Simulation summary

When the (100) surface of Ti2IrGe2 in P4/mnc (9.6 Å film) is calculated with r2SCAN+SOC, the electronic density of states near the Fermi level (within about 0.2 eV) is 0.535 states/eV per atom.
When a Ni2AgCu5(110) slab in #25 (6.2 Å film) is calculated with r2SCAN, the electronic density of states near the Fermi level (within about 0.2 eV) is 0.551 states/eV per atom.
We ran HSE06 on a ZrTi6Ge4(0001) slab in #166 (14.0 Å film) and found that its electronic density of states near the Fermi level (within about 0.2 eV) is 0.730 states/eV per atom.
We ran r2SCAN on Nb3Ge2 in #127 and found that its electronic density of states near the Fermi level (within about 0.2 eV) is 0.557 states/eV per atom.